First-principles data

| crystal | symmetry | case | theory | remark | result |
|---|---|---|---|---|---|
| tetragonal MoWCdSrO₈ | I-4 | - | LDA | doubtful | hole mass (harmonic mean over directions) 2.480 m_e |
| tetragonal MgCs₂I₂Cl₂ | I4/mmm | - | HSE06 | doubtful | hole mass (harmonic mean over directions) 1.089 m_e |
| tetragonal Cd₂MgSTe₂ | I-4m2 | - | PBEsol | - | hole mass (harmonic mean over directions) 0.271 m_e; shear modulus (Hill average) 13.52 GPa; Young's modulus (Hill average) 36.87 GPa; elastic constant C11 69.58 GPa; elastic constant C12 27.30 GPa |
| cubic K₃PS₄ | I-43m | - | PBEsol | - | hole mass (harmonic mean over directions) 1.361 m_e; elastic constant C11 42.50 GPa; elastic constant C12 6.22 GPa; elastic constant C44 -4.86 GPa |
| rhombohedral ordered Cd₀.₈Hg₀.₂S | R3m | - | TASK | - | hole mass (harmonic mean over directions) 0.424 m_e |
| trigonal zinc gallium sulfide Zn₂Ga₂S₅ | P-3m1 | - | rVV10 | - | hole mass (harmonic mean over directions) 0.754 m_e; shear modulus (Hill average) 23.97 GPa; Young's modulus (Hill average) 61.70 GPa; elastic constant C11 111.5 GPa; elastic constant C12 44.50 GPa |
| tetragonal Ag₂Ba₂SeTeF₂ | P4mm | - | TASK | - | hole mass (harmonic mean over directions) 0.723 m_e |
| monoclinic LuYH₄S₄Cl₂ | Pm | - | PBEsol | doubtful | hole mass (harmonic mean over directions) 0.825 m_e |
| monoclinic ZrHf₂Se₅S | Cm | - | mBEEF | - | hole mass (harmonic mean over directions) 0.923 m_e; energy of mixing from Hf2ZrS6 and Hf2ZrSe6 in the Cm structure 1.404 meV/atom |
| tetragonal Li₂K₂SeTe | P4mm | - | HSE06 | doubtful | hole mass (harmonic mean over directions) 0.732 m_e |
| rhombohedral scandium indium aluminum nitride Sc₆InAlN₈ | R3m | - | PBEsol | doubtful: the gap is so narrow that the bands may be inverted | hole mass (harmonic mean over directions) 0.628 m_e |
| SrCaSn2S4 | P2/m | - | HSE06 | - | hole mass (harmonic mean over directions) 0.338 m_e |
| tetragonal ZnCa₂O₂ClBr | I4mm | - | PBEsol | - | hole mass (harmonic mean over directions) 0.701 m_e; shear modulus (Hill average) 30.39 GPa; Young's modulus (Hill average) 75.87 GPa; elastic constant C11 145.2 GPa; elastic constant C12 85.61 GPa |
| monoclinic Ag₂ScYSr₂Se₆ | Cm | - | r2SCAN | - | hole mass (harmonic mean over directions) 0.410 m_e |
| monoclinic ZrCdGeO₅ | C2/c | - | r2SCAN | - | hole mass (harmonic mean over directions) 2.723 m_e |
| MgCd2SSe2 | Cmc21 | - | r2SCAN | - | hole mass (harmonic mean over directions) 0.482 m_e |
| tetragonal YSeF | P4/nmm | - | rev-vdW-DF2 | - | hole mass (harmonic mean over directions) 0.429 m_e |
| trigonal Hg₂PbSrO₂S₂ | P3m1 | - | r2SCAN+rVV10 | doubtful | hole mass (harmonic mean over directions) 0.689 m_e |
| orthorhombic HgAg₂SiSe₄ | Pmn2₁ | - | TASK | - | hole mass (harmonic mean over directions) 0.758 m_e |
| tetragonal AgLi₂PS₄ | I-42m | - | optPBE-vdW | - | hole mass (harmonic mean over directions) 1.089 m_e |
| MgZnCd2Te4 | Pm | - | HSEsol | - | hole mass (harmonic mean over directions) 0.315 m_e; energy of mixing from MgCdTe2 and ZnCdTe2 in the Pmc21 structure 5.085 meV/atom |
| Cd6Se3STe2 | C2 | - | r2SCAN | - | hole mass (harmonic mean over directions) 0.237 m_e; highest zone-centre vibration of the computed cell 250.5 cm⁻¹; energy of mixing from Cd3Se2Te and Cd3S2Te in the I-4m2 structure 1.055 meV/atom |
| Mg3HgZn4Se8 | P3m1 | - | r2SCAN | - | hole mass (harmonic mean over directions) 0.413 m_e |
| monoclinic Ag₂N₂C₂SO | Pm | - | LDA | doubtful | hole mass (harmonic mean over directions) 0.696 m_e |
| rhombohedral Al₄InAs₄Sb | R3m | - | HLE17 | - | hole mass (harmonic mean over directions) 0.280 m_e |
| monoclinic NaAsSe₃ | C2/m | - | r2SCAN | - | hole mass (harmonic mean over directions) 0.492 m_e |
| orthorhombic yttrium indium oxide YInO₃ | Pna2₁ | - | SCAN+rVV10 | - | hole mass (harmonic mean over directions) 1.405 m_e |
| hexagonal indium gallium aluminum nitride InGaAlN₃ | P6₃mc | - | PBEsol | - | hole mass (harmonic mean over directions) 0.593 m_e; shear modulus (Hill average) 83.09 GPa; Young's modulus (Hill average) 214.1 GPa; elastic constant C11 283.6 GPa; elastic constant C12 112.8 GPa |
| Mg4TeS2Se | Pmm2 | - | LAK | doubtful | hole mass (harmonic mean over directions) 0.692 m_e |
| SrCaNI | P-6m2 | - | PBEsol | doubtful | hole mass (harmonic mean over directions) 4.723 m_e |
| orthorhombic ordered Mg₀.₅Cd₀.₅As₂ | F222 | 1:1 superlattice | r2SCAN | - | hole mass (harmonic mean over directions) 0.261 m_e; highest zone-centre vibration of the computed cell 270.8 cm⁻¹ |
| NaIrSe2 | P-3m1 | - | rSCAN | - | hole mass (harmonic mean over directions) 0.968 m_e |